compound	symmetry	system	theory	remark	result
VCr2	No. 139	(001) facet, 8.6 Å film	LDA	-	D(E) averaged from about 0.2 eV below to about 0.2 eV above E_F 0.740 states/eV per atom; spin polarization near the Fermi level 8.12 %; maximum site-projected spin moment 1.909 μB
ordered Cs0.25Rb0.75PbBr3	No. 229	-	HSE06	-	V/N 42.0 Å³/atom
ordered BaAl0.75In0.25SnH	No. 156	-	PBEsol	-	V/N 23.9 Å³/atom
ScHfSn	-	(100)-oriented slab, about 8 Å thick ({110} on the underlying tetragonal axes), with Lu for the outermost Sc	r2SCAN	-	computed bandgap 0.00 eV
TiTa2	No. 139	(110) facet, 13.9 Å film	r²SCAN+SOC	-	surface energy 2.32 J/m2
ordered RuGe0.125Si0.875	No. 123	-	LAK	-	formation energy -0.54 eV/atom
MgSc3Ru2	No. 123	(110) facet, 6.8 Å film	PBEsol	-	workfunction 3.94 eV
Pd5InGe	No. 123	neutral germanium vacancy defect, 28-atom cell	PBEsol	-	D(E) averaged from about 0.4 eV below to about 0.4 eV above E_F 0.560 states/eV per atom
ordered GaAs0.5Sb0.5	No. 4	(100) facet, 11.4 Å film	WC	doubtful: it includes the strain energy of another functional's geometry	surface energy 0.46 J/m2
Rh3Pt4Pd	No. 12	substitutional silver on the rhodium site (next to 8 Pt and 4 Rh), 1 in 12	PBEsol	-	substitutional energy 0.39 eV
Pd3In2S2	No. 166	neutral indium vacancy defect (6-fold site), 28-atom cell, from the pure elements	LDA	doubtful: it includes the strain energy of another functional's geometry	formation enthalpy 1.83 eV
TiNb3C3	No. 160	(11-20) facet, 7.7 Å film	HSE06	-	computed bandgap 0.00 eV
scheelite HfGeO4	-	substitutional arsenic on the germanium site, 25% As	r²SCAN+rVV10	-	total magnetic moment per cell 1 μB; maximum site-projected spin moment 0.187 μB
AgCd2GaSe4	No. 121	substitutional germanium on the gallium site, 1 in 5	HSE06	doubtful	total magnetic moment per cell 1 μB
Pt3Cu2	P-3m1	(10-10) surface, 4.7 Å film	SevenNet-0 (machine-learned potential)	-	surface energy 1.88 J/m2
VPt2S4Te2	No. 12	-	r²SCAN+D3(BJ)	doubtful	D(E) averaged from about 0.2 eV below to about 0.2 eV above E_F 0.293 states/eV per atom; spin polarization near the Fermi level 61.49 %
KTlO2	R-3m	(11-20) surface, 5.2 Å film	HSE06	-	surface energy 0.52 J/m2
MnAl2Ge	No. 63	-	r²SCAN-L	-	D(E) averaged from about 0.2 eV below to about 0.2 eV above E_F 0.217 states/eV per atom; spin polarization near the Fermi level 10.85 %; maximum site-projected spin moment 0.851 μB
Ti3Zn2Ga	No. 123	(110) facet, 7.9 Å film	r2SCAN	-	workfunction 4.04 eV
Mg3Zr2	No. 166	(10-11) facet, 11.0 Å film	r2SCAN	-	surface energy 1.21 J/m2
Ir8Ni	No. 139	-	N12	without LO-TO splitting	highest-frequency Γ mode without LO–TO splitting 195 cm-1
ZrPtGa2	Pnma	-	HSE06	-	D(E) averaged from about 0.4 eV below to about 0.4 eV above E_F 0.166 states/eV per atom
Mn3Fe4	No. 160	-	PBEsol	not the ground state; doubtful	maximum site-projected spin moment 0.826 μB
Ca4PbTe5	No. 139	(100) facet, 9.0 Å film	r²SCAN+rVV10	-	computed bandgap 1.55 eV